Calculated properties

## YbGa in Pm$\bar{3}$m, No. 221, (110) surface, film 7.5 angstroms in thickness
PET-OMat-S (machine-learned potential) results
surface energy γ: 1.02 J m-2

## Au$_{3}$In$_{3}$Sb in R$\bar{3}$, No. 148, (10$\bar{1}$1) surface, film 13.2 angstroms in thickness
HSEsol results
remark: doubtful: it includes the strain energy of another functional's geometry
surface energy γ: 0.58 J m-2

## ScHf4Zn5 in P4/mmm, (110) surface, 9.2 Å film
HSE06 results
remark: doubtful: it includes the strain energy of another functional's geometry
surface energy γ: 1.82 J m-2

## TiCoSn in Pnma, No. 62, (100) surface, film 12.4 angstroms in thickness
PBEsol results
surface energy γ: 1.75 J m-2

## L12 PtNi3 in Pm-3m, (111) surface, 4.2 Å film
r²SCAN results
surface energy γ: 1.97 J m-2

## Pt$_{3}$Sb$_{2}$ in Ibam, No. 72, (010) surface, film 11.0 angstroms in thickness
r²SCAN results
surface energy γ: 0.71 J m-2

## MoPt$_{3}$Cu$_{2}$ in P4/mmm, No. 123, (101) surface, film 10.7 angstroms in thickness
r²SCAN+SOC results
remark: doubtful: it includes the strain energy of another functional's geometry
surface energy γ: 2.22 J m-2

## ScNb2Si2 in P4/mbm, (100) surface, 6.9 Å film
HISS results
remark: doubtful: it includes the strain energy of another functional's geometry
surface energy γ: 2.84 J m-2